Simulation summary

## 4H-SiC (space group P63mc), B on C's site next to O on C's site, 4H polytype, charge -1, on the C site with 4 Si at 1.89 Å, atom: B with 4 Si at 1.92 to 1.99 Å, part of the defect
HSE06 ΔSCF on r²SCAN geometries results
remark: such values missed their lab check, which had only other elements
core-level B 1s binding-energy shift (relative to B on Si's site at charge -1): -3.58 eV

## dried amorphous SiO2, with strained, exposed Si and 1.4 free OH per nm², B atom (in BF2; bonded to 2 F, and to O of the surface) of reacted BF3 (split into BF2 (on O) and F (on Si)), coverage 0.69 per nm²
PBEsol ΔSCF on r²SCAN+rVV10 geometries results
remark: not checked against measurements; one small patch, and a learned potential made the glass; the surface is metastable, as it has a lower form; other products may be lower
core-level B 1s binding-energy shift (relative to B bonded to 3 F in gaseous BF3): -1.98 eV

## BN (space group F-43m), Cu on B's site, charge -2, atom: B with 4 N at 1.48 to 1.59 Å, 2.6 Å from the defect
r²SCAN ΔSCF results
remark: such values missed their lab check, which had only other elements
core-level B 1s binding-energy shift (relative to the perfect crystal): -1.50 eV
initial-state part of the B 1s shift (relative to the perfect crystal): -1.49 eV
final-state (screening) part of the B 1s shift (relative to the perfect crystal): -0.01 eV